Computed values

| Formula | System | Theory | Remark | Si 2p3/2 binding energy (referenced to the vacuum level of the adsorbate-free surface, calibrated to one measured line) [eV] | ΔE_B(Si 2p3/2) relative to the substrate line [eV] |
|---|---|---|---|---|---|
| clean (0001) surface of β-Si3N4 | surface Si atom (bonded to 3 N, and to O of the adsorbate; 0.3 Å below the adsorbate-free surface's top heavy atom) beside the adsorbed product of the step AlMe2(OiPr) → AlMe(OiPr)* + Me*, θ = 0.67 nm⁻² | HSE06 ΔSCF on r²SCAN+rVV10 geometries | its lab check passed, but had no case like this; the surface is metastable, as it has a lower form; the product may have lower forms | 106.95 | 0.14 |